Calculations on Ga2Cu2Er (I4/mmm) with DFT (r2SCAN) yield a CIELAB a* − b* of -17.3. With r²SCANh, we obtain for Y$_2$Mo$_2$O$_7$ pyrochlore a largest atomic magnetic moment of 1.11 μ_B, a saturation magnetisation μ_0M_s of 0.35 T and a FM stabilisation energy against the most favourable competing order of 17 meV per magnetic atom.